Calculated properties

A surface Ru atom (bonded to 9 Ru, and to Cl and Al of the adsorbate; level with the adsorbate-free surface's top heavy atom; one of 2 alike) beside intact adsorbed AlCl3 on uncovered (0001) face of ruthenium (surface coverage 0.99 nm⁻²) was studied in r2SCAN+rVV10 (remark: at best metastable, as a reacted form is lower), where its shortest Ru–Ru bond length equals 2.59 Å, its largest bond length d(Ru–Ru) equals 2.77 Å, its length of the Ru-Cl bond to the adsorbed species equals 2.46 Å and its length of the Ru-Al bond to the adsorbed species equals 2.91 Å.